Calculated properties

crystal & space group & system & theory & remark & work function [eV] \\
\hline
Ti2Co3Al & Cmmm & (100) surface, 6.2 Å film & r2SCAN+rVV10 & doubtful & 4.59 \\
Ir-Rh compound IrRh₃ & Pm3̄m & (111) face, 8.8-Å-thick slab & HSE12s & - & 5.08 \\
Ca-Ni-Zn compound Ca₂Ni₂Zn & Immm & (100) face, 8.2-Å-thick slab & r²SCAN & - & 3.05 \\
L21 Cu₂InY & - & (110) face, 6.9-Å-thick slab & HISS & - & 3.70 \\
V-Mo compound V₁₁Mo & Immm & (001) face, 6.3-Å-thick slab & GGA-PBEsol & - & 4.90 \\
BMo₄Si & P4/mcc & (101) face, 7.4-Å-thick slab & optPBE-vdW & - & 4.47 \\
Hf-Ag-Cu compound Hf₂AgCu & P4mm & (110) face, 11.7-Å-thick slab & HSE & - & 4.33 \\
Mg-Y compound Mg₅Y & P4/mmm & (101) face, 13.3-Å-thick slab & r²SCAN & - & 3.59 \\
tetrataenite (FeNi) & - & (110) face, 7.0-Å-thick slab & r²SCAN & - & 4.63 \\
MnB₄ (manganese boride) & - & film with its surfaces parallel to the (010) planes, ~11 Å thick, outermost B replaced by Ga & r²SCAN & doubtful & 4.41 \\
Nb-Mo compound Nb₂Mo & I4/mmm & (100) face, 8.0-Å-thick slab & DFT-LDA & - & 4.04 \\
Ag-Cu-Ga compound AgCuGa₄ & P4/mmm & (101) face, 10.2-Å-thick slab & EV93 & - & 3.73 \\